DFT results

formula & system & theory & shortest adsorbate–surface Os–Cu distance [Å] & shortest adsorbate–surface O–Cu distance [Å] & largest adsorption-induced change in Os-O bond length [Å] \\
\hline
OsO₄(ads) on clean Cu(111) & molecular adsorbate, areal density 1.14 nm⁻² & r²SCAN+rVV10 & 2.71 & 2.05 & 0.169 \\